Simulation summary

- La2ScAlO6 [R32]: r2SCAN heat of formation -3.69 eV/atom
- Rb₂ZrAs₂ [#72]: HSE06 atomic volume 37.4 Å^3/atom
- Co3S4 [C2/m]: r2SCAN heat of formation -0.48 eV/atom; vs measured: Co3S4 (linnaeite, Fd-3m): formation enthalpy -347.5 kJ/mol, or -0.5145 eV/atom (298 K)
- FeThTe₃ [#63]: r2SCAN calculated VBM–CBM gap 0.44 eV
- CaY₂HfO₆ [#35]: HSE06 calculated VBM–CBM gap 3.04 eV
- CrV₂O₇ [#5]: r²SCAN+U volumetric mass density 3.47 g/cm^3
- LuCo₂Be₃ [#191]: r2SCAN heat of formation -0.18 eV/atom
- NiBi₂ [#12]: r²SCAN+rVV10 heat of formation 0.00 eV/atom
- KMnGaAs₂ [#119]: r2SCAN volumetric mass density 4.37 g/cm^3, signed distance to the hull of all other phases (positive above) 17 meV atom⁻¹, E_coh 3.11 eV/atom
- Rb₂AgBiI₆ [#164]: r²SCAN+rVV10 heat of formation -0.93 eV/atom
- MnRh2S4 [Fd-3m]: r²SCAN+rVV10 net magnetization 0.00 μ_B/atom
- Sc₂Pt₂In [#15]: r2SCAN atomic volume 19.3 Å^3/atom